First-principles data

a single Mo adatom on Pd(111) by transition-state theory on r2SCAN+rVV10 with PBEsol's prefactor (remark: this method missed its lab check on barriers; functionals disagree on its spin; the slab's magnetism may be an artefact; only a scale, as the barrier is under 3 kT) => hopping rate per path in the easiest direction at 100 °C 3.8e+11 s⁻¹, hopping rate per path in the easiest direction at 250 °C 7.5e+11 s⁻¹, hopping rate per path in the easiest direction at 400 °C 1.1e+12 s⁻¹
polar orthorhombic (Pca21) HfO2 with 6.25% Si on the cation sites, the dopants filling adjacent cation planes in turn, normal to the b axis, unstressed Hf30Si2O64 supercell, single-domain, long axis labelled 1, positive 3 along the polarization relative to the fluorite parent phase by DFT-PBEsol (remark: not checked against measurements; linear only in small strains) => elastic tensor component C44 79 GPa, elastic tensor component C55 58 GPa, elastic tensor component C66 106 GPa
the reaction Ti(NH3)Br2* → Ti(NH2)Br2* + H* on N/Ti-terminated TiN(100) by rev-vdW-DF2 => r(N···H) of the scissile bond in the transition structure 1.35 Å, imaginary frequency of the transition state (magnitude, rigid slab) 1333 cm⁻¹, net Bader charge on the adsorbate in the activated complex 0.08 e, ZPE(TS) − ZPE(reactant state) -0.15 eV
amorphous Al2O3 with 7.2 OH/nm², reaction [C5H7O2]* + Mo(NtBu)2(NMe2)2 → NMe2* + [C5H7O2]Mo(NtBu)2(NMe2)* (Mo(NtBu)2(NMe2)2 = bis(tert-butylimido)bis(dimethylamido)molybdenum) at a full inhibitor layer of acetylacetone (enol) (bound by Hacac + OH* → C5H7O2* + H2O; 3.6 per nm²), less one molecule per cell,, at a gas pressure of 10 Pa, in a 1.11 nm² simulation cell by transition-state theory on HSE06-D3(BJ)//r2SCAN+rVV10 (remark: not checked against measurements; a lower path may exist; crowded by its periodic images; one patch of a glass that a learned potential made; the slab has a lower form; with estimated vibrations) => log10 of the surface reaction rate constant relative to the adsorbed state, k in s⁻¹, T = 250 °C -20.4
C_O defect near the interface between amorphous HfO2 and the amorphous In2O3 beneath it, 6.4 angstroms inside the In2O3 (amorphous) from interface 1 by DFT (r2SCAN) (remark: one site in one model; shallow levels aren't counted; includes a wider rearrangement of the stack) => stable charge state across the a-In2O3 band gap 4 e
gas-phase dissociation Ru(allyl)Cl(CO)3 → RuCl(CO)3 + allyl by ωB97M-V//ωB97X-D3(BJ) (remark: not checked against measurements) => bond strength (BDE, 0 K) 2.56 eV
gas-phase reaction SiMe4 → SiMe3 + Me by PBE0-D3(BJ) => R(Si-C_LG) in the reactant, LG = leaving group 1.876 Å, total Wiberg-Mayer bond index to the leaving ligand 0.89, inverse compliance constant of the breaking bond 283 N/m, atoms-in-molecules (AIM) charge on the leaving ligand in the reactant -0.71 e, De (frozen fragment geometries) 425 kJ/mol
hafnon (HfSiO4), F atom occupying an O lattice site, charge +1, Cs symmetry, local vibrational mode: the only one, mainly a stretch of Si-F, in a phonon gap by DFT (r2SCAN) (remark: its lab check passed, but had no case like this; may lie within the host's longitudinal optical band) => vibrational frequency in the harmonic approximation 702 cm⁻¹